Calculated properties

a mean-field microkinetic model on optB88-vdW//rev-vdW-DF2 (worse than guessing on published processes) predicts that thermal ALD of TiSi2 on Si-terminated C49-TiSi2(021) (axes a < c < b) from TiCpCl3, then Si2Cl6, then H2 (doses: 10 Pa for 2 s then 100 Pa for 10 s then 100 Pa for 10 s, with 5 s purges) (remark: this model missed its lab check; the model has no sink for the precursor's carbon, so any that stays limits growth; no growth of TiSi2, with solid SiC favoured; that may be false, as this functional puts deposition too far uphill) has a net Si GPC at 100 °C of 0.00 atoms/nm², a net Ti GPC at 100 °C of 0.00 atoms/nm², a net Si GPC at 200 °C of 0.00 atoms/nm², a net Ti GPC at 200 °C of 0.00 atoms/nm², a net Si GPC at 300 °C of 0.00 atoms/nm² and a net Ti GPC at 300 °C of 0.00 atoms/nm².